Simulation summary

YCd3 [Cmcm]
functional: r²SCAN
plasma frequency ωp: 4.7 eV
RMS Fermi speed: 0.67 ×10⁶ m/s
N(EF) for both spins: 0.43 per eV per atom
electron–phonon coupling constant λ: 0.35
transport e-ph coupling strength (λtr): 0.36
phonon energy at which the cumulative transport electron-phonon coupling reaches half its total: 9.4 meV

YRh3C [Pm-3m]
functional: r2SCAN + spin-orbit coupling
remark: The undoped crystal's own electrons and holes change the coefficient by 10 μV/K or more up to 10²⁰ per cm³ at 300 K, up to 10²¹ at 600 K and up to 10²¹ at 900 K, and the second set's often at heavier doping and lower temperature too. Those values, of which some even have their sign reversed, hang on the overlap, and on giving electrons and holes the same relaxation time. r2SCAN can close a real gap. HSE06 gives these bands no gap
intrinsic S at room temperature: -10 μV/K
intrinsic S at 600 K: -12 μV/K
intrinsic S at 900 K: -5 μV/K

Fe5SiB2 [I4/mcm], evaluated at temperature T = 300 K
functional: r²SCAN
remark: metallic, and in good metals electrons carry most of the heat; the lattice part leaves out scattering by electrons, so may be too high
electronic thermal conductivity at room temperature from the Wiedemann–Franz law (PBEsol): 11 W/(m·K)
κph: 16 W/(m·K)
κ_lat without phonon-isotope scattering: 16 W/(m·K)
lattice thermal conductivity at a crystallite size of 100 nm: 9.8 W/(m·K)
lattice thermal diffusivity: 4.6 mm²/s
isochoric heat capacity Cv: 3.40 MJ/(m³ K)
heat-capacity-weighted anharmonic phonon linewidth as a percentage of frequency: 0.57

Ca5P3H [P63/mcm]
functional: HSE
ion-clamped dielectric constant: 7.48
RI: 2.73
Δn: 0.121
reflectance R (hν < Eg): 0.216
αe: 31.5 Å³ per formula unit